formula & space group & method & distance to the next valence band [eV] \\
\hline
Ag2FrBr3 & Cmcm, #63 & r2SCAN+rVV10 & 0.00 \\
Pt3ZnO6 & Cmmm, #65 & r2SCAN & 1.19 \\
C10H14N4O4S & Fdd2 & r2SCAN+rVV10 & 0.00 \\
CuF & I41/amd & r2SCAN & 0.12 \\
BiTb3Rb4S8 & R-3m, #166 & r2SCAN+rVV10 & 0.38 \\
InBiK2Br6 & R3, #146 & r2SCAN+rVV10 & 1.88 \\
H6Si2O & P2_12_12_1, #19 & r2SCAN+rVV10 & 0.00 \\
Rb2AsHCl6 & Cm & r2SCAN+rVV10 & 0.86 \\
C8H8Br2N2OSTe & P-1 & r2SCAN+rVV10 & 0.25 \\
HfNd2Rb2S6 & C2/m, #12 & r2SCAN+rVV10 & 0.00 \\
Y4O4Te3 & Amm2, #38 & r2SCAN & 0.45 \\
Zn2K2TeO6 & C2/m, #12 & r2SCAN & 0.19 \\
Ba3K2Br8 & Cmmm, #65 & r2SCAN+rVV10 & 0.03 \\
C9H12N2O2S & P2_1, #4 & r2SCAN+rVV10 & 0.00 \\
C17H13ClN4O & P-1, #2 & r2SCAN+rVV10 & 0.15 \\
potassium tetraselenoantimonate (K3SbSe4) & R3c, #161 & r2SCAN+rVV10 & 0.00 \\
Be3YP3 & R-3, #148 & r2SCAN & 0.00 \\
Sc2BaTe4 & Pnma, #62 & r2SCAN+rVV10 & 0.10 \\
RhAsP & P2_1, #4 & r2SCAN & 0.00 \\
Er2Ba3O5F2 & I4/mmm, #139 & r2SCAN & 0.00 \\
C8H16N2O3 & P-1, #2 & r2SCAN+rVV10 & 0.00 \\
TaLaN3 & P2_1/c, #14 & r2SCAN & 0.41 \\
Sr3Al3N5 & P-1 & r2SCAN & 0.10 \\
C12H16N6Zn & Fddd, #70 & r2SCAN+rVV10 & 0.00 \\